[DFT (r2SCAN)] C₂Cs₂O₆Pb (space group R-3m, no. 166): electron effective mass = 0.75 m0
[r2SCAN+rVV10] Rb₂Se₄SrZn₂ (space group C2/m, no. 12): electron effective mass = 0.25 m0
[DFT (r2SCAN)] Ca2BiScO6 (space group P21/c): electron effective mass = 0.78 m0
[r2SCAN+rVV10] Ag₂BaS₂SiTe₂ (space group C2, no. 5): electron effective mass = 0.59 m0
[r2SCAN+rVV10] Ba2Te2S5 (space group P-1): electron effective mass = 1.30 m0
[DFT (r2SCAN)] DyKS₄Si (space group P2₁, no. 4): electron effective mass = 1.40 m0
[DFT (r2SCAN)] BaCuSF (barium copper sulfur fluoride) (space group P4/nmm, no. 129): electron effective mass = 0.50 m0
[DFT (r2SCAN)] As₃HfNa₅ (space group P2₁/c, no. 14): electron effective mass = 5.50 m0
[r2SCAN+U] V2OF5 (space group P1): electron effective mass = 18.00 m0
[DFT (r2SCAN)] Er₃GaNiS₇ (space group P6₃, no. 173): electron effective mass = 6.20 m0
[r2SCAN+U+rVV10] Br₅NiRb₂ (space group I4mm, no. 107): electron effective mass = 1.60 m0
[r2SCAN+rVV10] C₄H₆Cl₂CuN₂O₂ (space group Pc, no. 7): electron effective mass = 42.00 m0
[DFT (r2SCAN)] LiO₈Pa₂Ta (space group Cmmm, no. 65): electron effective mass = 5.50 m0
[r2SCAN+rVV10] C₁₅H₁₂N₂O₄ (space group P-1, no. 2): electron effective mass = 24.00 m0
[DFT (r2SCAN)] Li₄O₈Sn₃ (space group R-3m, no. 166): electron effective mass = 0.39 m0
[DFT (r2SCAN)] K₂NbO₆Ta (space group P4mm, no. 99): electron effective mass = 0.46 m0